Calculated properties

Crystal	System	Method	Remark	Ead (negative values indicate attraction to the surface) [eV]
Ru(EtCp)2 adsorbed on bare NiAl(110)	coverage 1.08 per nm², intact	r2SCAN+rVV10	this method missed its lab check	-0.95